DFT results

diamond cubic Si, substitutional Ge impurity paired with a substitutional Zn impurity, charge 0, spin 1, about Cs symmetry, nucleus: Si with 3 Si at 2.35 to 2.36 Å and 1 Ge at 2.40 Å, 2.4 Å from the atom with the most spin, mean of 2 alike; PBEsol on HSE06 geometries (remark: the ground state is unsure); atomic spin population (Voronoi partitioning): 0.041 electrons